Q: What does DFT-r2SCAN give for Al substituting for In (site 2 of 2) in Au15AgIn4 [P4/mmm] (1 in 8)?
A: The near-Fermi-level density of states (DOS, window half-width ≈ 0.4 eV) is 0.309 states/eV per atom.